* α-alumina [No. 167], Re_{Al}, charge +1, spin 3/2, about C3 symmetry, nucleus: Al with 6 O at 1.82 to 2.01 Å, 2.87 Å from the atom with the most spin, mean of 3 alike: HSE06 (remark: the isotropic part lacks core polarization) ²⁷Al isotropic hyperfine coupling constant 5.33 MHz, ²⁷Al dipolar hyperfine coupling b (A∥ = a_iso + 2b) 0.78 MHz
* wurtzite AlN [P63mc], Mg on Al's site next to Mg on Al's site, charge -1, spin 1/2, about Cs symmetry, nucleus: Al with 4 N at 1.86 to 1.89 Å, 1.86 Å from the atom with the most spin, mean of 2 alike: HSE06 (remark: the isotropic part lacks core polarization) ²⁷Al isotropic hyperfine coupling constant -26.2 MHz, ²⁷Al dipolar hyperfine coupling b (A∥ = a_iso + 2b) 0.72 MHz